First-principles data

compound & space group & case & functional & vibrational energy ħω of B in the fixed host (lowest of three modes) [meV] & vibrational energy ħω of B in the fixed host (middle of three modes) [meV] & vibrational energy ħω of B in the fixed host (highest of three modes) [meV] \\
\hline
dipalladium silicide (Pd$_{2}$Si) & P$\bar{6}$2m & interstitial boron atom, alternative low site, B in a 6 Pd + 2 Si environment, host Si displaced, 1.06 Å from the nearest perfect-lattice Si site & r2SCAN & 33 & 50 & 50 \\